Simulation summary

PBEsol on HSE06 geometries gives interstitial vanadium next to substitutional gold in c-Si (charge +2, spin 1, about C2v symmetry, nucleus: V with 9 Si at 2.45 to 2.77 Å and 1 Au at 2.75 Å, part of the defect and with the most spin) (remark: transition-metal guests' couplings missed their lab check; the orbital term is left out, and may be large) an isotropic ⁵¹V hyperfine coupling a of -52.9 MHz and an axial ⁵¹V hyperfine coupling b (A∥ = a + 2b) of 16.7 MHz.
PBEsol on HSE06 geometries gives P on C's site next to vanadium (V, which isn't a vacancy) on Si's site in 4H-SiC (space group P63mc) (4H polytype, charge +1, spin 1/2, on the quasi-cubic site of C and the quasi-cubic site of Si, about Cs symmetry, nucleus: V with 4 C at 1.89 to 2.40 Å, 1 P at 2.31 Å and 1 Si at 2.63 Å, part of the defect and with the most spin) (remark: transition-metal guests' couplings missed their lab check; the orbital term is left out, and may be large) an isotropic ⁵¹V hyperfine coupling a of -75.3 MHz and an axial ⁵¹V hyperfine coupling b (A∥ = a + 2b) of -72.8 MHz.
PBEsol on HSE06 geometries gives a vanadium dopant on a titanium site in tetragonal SrTiO3 (charge 0, spin 1/2, about C1 symmetry, nucleus: V with 6 O at 1.75 to 2.02 Å, part of the defect and with the most spin) (remark: transition-metal guests' couplings missed their lab check; some of the distortion may be the host's own; the orbital term is left out, and may be large) an isotropic ⁵¹V hyperfine coupling a of -90.6 MHz and an axial ⁵¹V hyperfine coupling b (A∥ = a + 2b) of -78.5 MHz.